{"formula": "an O vacancy with added N near the interface of amorphous SiO2 on amorphous InGaZnO4", "case": "1.3 Å into the amorphous InGaZnO4 from interface 1", "xc": "HSE06", "remark": "one site in one model; this method missed its lab check", "a_iso (14N, atom with the most spin, q = +2) [MHz]": 42.4}
{"formula": "N on O's site with added F near the interface of amorphous Al2O3 on amorphous InGaZnO4", "case": "0.2 Å into the amorphous InGaZnO4 from interface 1", "xc": "HSE06", "remark": "one site in one model; this method missed its lab check", "a_iso (14N, atom with the most spin, q = +1) [MHz]": 42.1}
{"formula": "an O vacancy with added N near the interface of amorphous HfO2 on amorphous In2O3", "case": "5.4 Å into the amorphous HfO2 from interface 1", "xc": "HSE06", "remark": "one site in one model; this method missed its lab check", "a_iso (14N, atom with the most spin, q = 0) [MHz]": 19.8}